First-principles data

With HISS, we obtain for the (100) surface plane of Mn2Fe5Al (No. 139) (5.8 Å film) a calculated VBM–CBM gap of 0.00 eV.

With HSE06, we obtain for Ti6CoS2 (No. 189) a DOS near EF (about ±0.2 eV) of 0.391 states/eV per atom.